First-principles data

crystal & symmetry & system & method & remark & result \\
\hline
Nb₂PtPd & I4/mmm, #139 & - & r2SCAN & - & intrinsic resistivity at 300 K 12.3 micro-ohm cm \\
CaYC₄ & Cmmm, #65 & under uniaxial strain of +3% in the [001] direction & HISS & - & calculated band-gap energy 0.00 eV \\
Cs₂CaBr₂I₂ & I4/mmm, #139 & - & r2SCAN & - & m_e* 0.74 m_e \\
ZrTi2NbGe2 & P4mm & - & PBEsol & - & volume per atom 16.8 Å³/atom \\
V₃GaO₈ & Cm, #8 & under uniaxial strain of -3.6% in the [010] direction & HSE06 & - & largest local magnetic moment (spin contribution) 1.546 μB; total energy per atom referenced to zero strain 10.37 meV per atom; tension-positive uniaxial stress -2.532 GPa \\
ordered Ga₀.₂₅Al₀.₇₅As & P4̄3m, #215 & (001) plane strained biaxially by -1.5% & r2SCAN & - & total energy per atom referenced to zero strain 4.060 meV per atom; mean biaxial stress (tension positive) -1.906 GPa \\
Au3InBi2 & I4/mmm & - & OFR2 & - & volume per atom 24.1 Å³/atom \\
AlSn₃Cu₂ & Fmm2, #42 & - & MACE-MPA-0 (machine-learned potential) & - & lowest zone-centre optic mode frequency (negative when imaginary) 50.95 1/cm \\
Au₃In & Pm3̄m, #221 & - & rev-vdW-DF2 & without LO-TO splitting & maximum zone-center phonon frequency (no LO-TO splitting) 134 1/cm \\
SrAuZnGa₂ & I4̄m2, #119 & - & PET-OMAD-S (machine-learned potential) & - & formation energy -0.49 eV/atom \\
copper germanium sulfide & Imm2, #44 & under uniaxial strain of -1.5% in the [010] direction & PBEsol & - & DOS within ~0.2 eV of E_F 0.102 states/eV per atom; total energy per atom referenced to zero strain 1.409 meV per atom; tension-positive uniaxial stress -1.653 GPa \\
Ag₂SnSeSTe & Cc, #9 & - & HSE06 & - & formation energy -0.28 eV/atom \\
BaMnAs & P4/nmm, #129 & at the lattice parameters of BaMnP & HSE06 & doubtful & lowest zone-centre optic mode frequency (negative when imaginary) 64.90 1/cm \\
Hf2SiC & P63/mmc & - & MACE-MPA-0 (machine-learned potential) & - & formation energy -0.82 eV/atom \\
NaLuO₂ & P6₃/mmc, #194 & - & vdW-DF-cx & - & volume per atom 13.4 Å³/atom \\
KBaAgVSe₄ & I4̄, #82 & - & HSE06 & - & formation energy -1.16 eV/atom \\